crystal	system	functional	remark	result
gaseous PbCl3⁺	singlet, cation of: lead trichloride	ωB97X-D3(BJ)	-	harmonic vibrational frequency of mode 1 of 6 (ascending order) 78 cm⁻¹; harmonic vibrational frequency of mode 2 of 6 (ascending order) 79 cm⁻¹; harmonic vibrational frequency of mode 3 of 6 (ascending order) 91 cm⁻¹; harmonic vibrational frequency of mode 4 of 6 (ascending order) 380 cm⁻¹; harmonic vibrational frequency of mode 5 of 6 (ascending order) 420 cm⁻¹; harmonic vibrational frequency of mode 6 of 6 (ascending order) 420 cm⁻¹
OH-terminated amorphous SiO₂ (4.1 OH nm⁻²)	benzotriazole adsorbed, 1.45 nm² surface unit cell	HSE06-D3(BJ)//r2SCAN+rVV10	not checked against measurements; one patch of a glass that a learned potential made; the slab has a lower form	adsorption energy for molecular (undissociated) adsorption, negative if favorable -1.55 eV